{"formula": "ScCu4Zn2", "sg": "#139", "xc": "DFT-r2SCAN", "compression modulus [GPa]": 124}
{"formula": "NiAu6Zn12", "sg": "#166", "xc": "DFT-r2SCAN", "average volume per atom [A^3/atom]": 15.8}
{"formula": "LiCmTiO4", "sg": "#129", "xc": "DFT-r2SCAN", "oxygen 2p occupation number per atom": 4.9, "VBM-referenced center of mass of the occupied O 2p partial DOS [eV]": -3.17}
{"formula": "Ti3C2Sb", "sg": "P63/mmc", "xc": "DFT-r2SCAN", "elastic stiffness constant C11 [GPa]": 300, "elastic stiffness constant C12 [GPa]": 132, "elastic stiffness constant C13 [GPa]": 90.6, "elastic stiffness constant C33 [GPa]": 301, "elastic stiffness constant C44 [GPa]": 105}